Computed values

Q: What does HSE06 hybrid DFT give for the (1 1 0) surface of Ga1 Hf2 Zn2 [Cmmm] (12.0 Å thick layer)?
A: The calculated energy gap is 0.00 eV.

Q: What does DFT-LDA give for CoAsS [Pca21] (remark: doubtful: it includes the strain energy of another functional's geometry)?
A: The ΔH$_{f}$ is -0.63 eV atom⁻¹.